DFT results

[r2SCAN+rVV10] Si(001)-(2×1) with all other surface sites capped by H, reaction SiH2Cl* + H* → SiH2* + HCl(g) (elimination from an adsorbed fragment; the group's Cl leaves with the other site's H) at the two atoms of one dimer (Ge-SiH2Cl and Ge-H), 2.36 nm² supercell: d(Cl–H) at the TS (bond formed) = 1.35 Å, transition-state interatomic distance of the Si–Cl bond broken in the reaction = 3.00 Å, transition-state interatomic distance of the Ge–H bond broken in the reaction = 2.32 Å, lower bound on the imaginary frequency of the transition state = 155 cm-1
[r2SCAN+rVV10] otherwise H-covered Si(001)-2×1, reaction SiH2Cl* + H* → SiH2* + HCl(g) (elimination from an adsorbed fragment; the group's Cl leaves with the other site's H, and its Si atom bonds to that site) at neighbouring atoms of two dimers in one row (Si-SiH2Cl and Si-H), 2.36 nm² cell: d(Cl–H) at the TS (bond formed) = 1.89 Å, R(Si-Si) in the transition-state geometry, new bond = 2.80 Å, transition-state interatomic distance of the Si–Cl bond broken in the reaction = 2.77 Å, transition-state interatomic distance of the Si–H bond broken in the reaction = 1.71 Å, lower bound on the imaginary frequency of the transition state = 475 cm-1
[r2SCAN+rVV10] otherwise clean Ge(001)-2×1 under +1.5% in-plane strain, reaction Cl* + H* → HCl(g) (recombinative desorption) at neighbouring atoms of two dimers in one row (Ge-Cl and Ge-H), 2.64 nm² supercell: d(Cl–H) at the TS (bond formed) = 1.46 Å, transition-state interatomic distance of the Ge–H bond broken in the reaction = 2.02 Å, transition-state interatomic distance of the Ge–Cl bond broken in the reaction = 2.61 Å, lower bound on the imaginary frequency of the transition state = 144 cm-1